crystal	symmetry	method	result
ZrTi3Co2	Cmcm	r2SCAN	elastic stiffness C44 17.1 GPa; elastic stiffness C55 66.9 GPa; elastic stiffness C66 10.6 GPa
Cs2KMn(CN)6	P21/c	r2SCAN	closest C–N contact distance 1.16 Å; closest Mn–C contact distance 1.96 Å; closest K–N contact distance 2.81 Å; closest Cs–N contact distance 3.23 Å